Calculated properties

WRe2S2Se4 (space group #8) / r2SCAN+D3(BJ) / mean Re-site bond distance (CN = 6) 2.470 Å